First-principles data

- NiSi (Pnma, No. 62), hydrogen trapped by the silicon vacancy, hydrogen with 3 Ni in its first coordination shell: r2SCAN meta-GGA (remark: not checked against measurements) binding energy of interstitial hydrogen to the vacancy excluding ZPE (positive for attraction) 1.28 eV, interstitial H–vacancy binding energy including zero-point energy (positive = attractive) 1.28 eV
- NaAlSi (P4/nmm, No. 129), geometry optimized at the r²SCAN level: LAK ⟨v_F⟩ 4.34 ×10⁵ m/s
- the reaction CHOH* → COH* + H* on Si-terminated PtSi(011) (axes b < a < c): harmonic transition-state theory on rev-vdW-DF2 (remark: this method missed its lab check on barriers; the surface itself rearranges) log10(k_rev/s⁻¹) at 300 °C, per site at unit coverages 3.6
- reaction Ta(N(CH3)2)5(NH)* → Ta(N(CH3)2)5* + NH* on N-terminated ε-TaN(10-11): optB88-vdW//rev-vdW-DF2 (remark: the same calculation in rev-vdW-DF2 missed its lab check) intrinsic activation energy of the surface step, from the adsorbed reactant 0.35 eV